We ran PBEsol on CdIn4As4Se in R3m and found that its lowest optical phonon at the zone centre (negative if imaginary) is 28.68 cm⁻¹, its mean lattice thermal conductivity at 300 K is 10.14 W/(m K), its lattice thermal conductivity across the c axis at 300 K is 10.98 W/(m K) and its mean lattice thermal conductivity at 300 K with a single isotope of each element is 10.21 W/(m K).